{"compound": "Mo4Se5STe2", "space_group": "P1", "method": "rVV10", "lowest optical-branch frequency at the BZ center (negative for an imaginary mode) [cm^-1]": 87.76}
{"compound": "BaAg4As2", "space_group": "R-3m", "method": "r2SCAN", "average volume per atom [Å³ per atom]": 22.2}